Simulation summary

compound & system & functional & remark & transition level above valence band of GaN (+2/+1) [eV] \\
\hline
O on N's site with added H near the interface of Al2O3 on GaN(0001) & 4.1 Å into the GaN from interface 1, the Ga face, (0001), of GaN against Al2O3 & HISS & one site in one model; one charge is only metastable; the passivant doesn't stay bonded at the defect; its depth differs with its charge; the same calculation in HSE06 missed its lab check & 4.45 \\